Simulation summary

α-cristobalite SiO2(101) with 4.9 single silanols per nm², band of the Hf-O stretch of OH bonded to Hf (mixed with the bend of OH bonded to Hf; the 2nd highest in wavenumber of 3 such; one mode per cell) at the reacting site before the step Hf-O-H* + AlMe3 → Hf-O-AlMe2* + CH4 (earlier: HfCl4 binds at O-H and loses Cl as HCl, then H2O replaces the grafted group's Cl with OH, releasing HCl (three times)), 1.6 nm² cell by rev-vdW-DF2 => mean bond length ⟨r⟩ of the stretching bonds 1.998 Å